| Crystal | Space group | Method | Energy relative to the Im-3 structure [meV/atom] |
|---|---|---|---|
| hexagonal WO3 | #191 | WC | -2.45 |